According to r2SCAN, regular Si-Si bond + 2 F, near the SiO2/Si0.5Ge0.5(001) interface (Si0.5Ge0.5 strained to Si) (Si0.5Ge0.5 side of interface 1, d = 1.6 Å) (remark: one site in one model; one charge is only metastable; its depth differs with its charge; the same calculation in HSE06 missed its lab check) has a transition level above valence band of Si0.5Ge0.5 (+1/0) of -1.24 eV.